DFT results

We ran DFT (PBEsol) on tetragonal PdMo (P4/nmm, tetragonal) and found that its shear modulus is 74 GPa and its Young's modulus is 202 GPa.
When orthorhombic GaNb3Si5 (Cmcm, orthorhombic) is calculated with r2SCAN meta-GGA, the shear modulus is 98 GPa and the Young's modulus is 244 GPa.
When orthorhombic FeLuB2 (Pnma, orthorhombic) is calculated with r2SCAN meta-GGA, the shear modulus is 132 GPa and the Young's modulus is 307 GPa.
We ran r2SCAN meta-GGA on CuInTe2 (I-42d) and found that its shear modulus is 22 GPa and its Young's modulus is 57 GPa. Experiment gives it a Young's modulus of 64 GPa (chalcopyrite, ultrasound).
When orthorhombic Tc2Mo2NbTaTi (Cmmm, orthorhombic) is calculated with r2SCAN meta-GGA, the shear modulus is 119 GPa and the Young's modulus is 307 GPa.
When monoclinic Ta3GaCd2Tl2O14 (C2/m, monoclinic) is calculated with r2SCAN+rVV10, the shear modulus is 75 GPa and the Young's modulus is 196 GPa.
When La5W2O12 (C2/m) is calculated with r2SCAN+U, the shear modulus is 60 GPa and the Young's modulus is 159 GPa.
We ran r2SCAN meta-GGA on monoclinic Sc6Li2Sb3Te6 (C2/m, monoclinic) and found that its shear modulus is 23 GPa and its Young's modulus is 57 GPa.
When Ni2RhSi6 (Immm) is calculated with r2SCAN meta-GGA, the shear modulus is 68 GPa and the Young's modulus is 180 GPa.
When CuAl2Se4 (I-42m) is calculated with r2SCAN meta-GGA, the shear modulus is 20 GPa and the Young's modulus is 52 GPa.
When monoclinic PbLi2O3 (C2/c, monoclinic) is calculated with r2SCAN meta-GGA, the shear modulus is 53 GPa and the Young's modulus is 132 GPa.
When orthorhombic RhBiBa2O5 (Cmcm, orthorhombic) is calculated with r2SCAN+rVV10, the shear modulus is 58 GPa and the Young's modulus is 144 GPa.
When ZrPd2Pt (Cmcm) is calculated with r2SCAN meta-GGA, the shear modulus is 92 GPa and the Young's modulus is 241 GPa.
When AcRhSi3 (I4mm) is calculated with DFT (PBEsol), the shear modulus is 66 GPa and the Young's modulus is 167 GPa.
When SrCuF4 (Pnma) is calculated with r2SCAN+rVV10, the shear modulus is 22 GPa and the Young's modulus is 59 GPa.
When orthorhombic PtTa (Pmma, orthorhombic) is calculated with DFT (PBEsol), the shear modulus is 119 GPa and the Young's modulus is 312 GPa.
We ran r2SCAN meta-GGA on cubic Zn4B6O12S (I-43m, cubic) and found that its shear modulus is 91 GPa and its Young's modulus is 235 GPa.
We ran r2SCAN meta-GGA on Ca2Zn2ThSi3O12 (I41/acd) and found that its shear modulus is 72 GPa and its Young's modulus is 187 GPa.
When tetragonal Ga4BaK2Si8Te24 (P422, tetragonal) is calculated with r2SCAN+rVV10, the shear modulus is 9 GPa and the Young's modulus is 23 GPa.
When monoclinic AlAgGe2Se4 (P21/c, monoclinic) is calculated with r2SCAN+rVV10, the shear modulus is 16 GPa and the Young's modulus is 42 GPa.
When monoclinic Ta5AuBiAg5Cs12Te20Se4 (C2, monoclinic) is calculated with r2SCAN meta-GGA, the shear modulus is 6 GPa and the Young's modulus is 14 GPa.
We ran r2SCAN meta-GGA on cubic ZnMo6P (Pm-3, cubic) and found that its shear modulus is 127 GPa and its Young's modulus is 327 GPa.
We ran r2SCAN+rVV10 on orthorhombic Mg3SeS2 (Immm, orthorhombic) and found that its shear modulus is 55 GPa and its Young's modulus is 132 GPa.
We ran r2SCAN meta-GGA on tetragonal TlNi14Nb4Sb2 (I4/mmm, tetragonal) and found that its shear modulus is 42 GPa and its Young's modulus is 110 GPa.